With TM, we obtain for CaGaAlSe4 (Cmcm) (remark: doubtful) a hole mass (harmonic mean over directions) of 1.213 m_e.
With DFT (PBEsol), we obtain for Be3CdSe4 (P-43m) a computed band gap of 2.62 eV.
Calculations on Bi2CuO6Ru (R3, #146) (under an applied pressure of 6 GPa) with DFT (LDA) (remark: not the ground state; doubtful) yield a volume of 11.3 Å³ per atom.
Calculations on SSiTe (I2_12_12_1, #24) with DFT (r2SCAN) yield an electron effective mass of 0.55 electron masses.
With r²SCANh+SOC, we obtain for Cd4PbTe5 (R3m) a computed band gap of 1.32 eV.
Calculations on Al2GaO7P (Cm, #8) with DFT (LDA) yield an electron effective mass of 0.44 electron masses.
With HSE03, we obtain for AgAuBr2Cl2 (P-1, #2) a computed smallest direct gap of 1.246 eV.
With PET-OMat-S+D3(BJ) (machine-learned potential), we obtain for Al2PSb (Pmc2_1, #26) (biaxially strained by +1% in the (001) plane) a volume of 24.6 Å³ per atom.